DFT results

## FeB-type titanium monosilicide
DFT (PBE) results
volume: 15.0 Å³ per atom

## NbMoN2 [P6_3/mmc]
DFT (PBEsol) results
volume: 10.2 Å³ per atom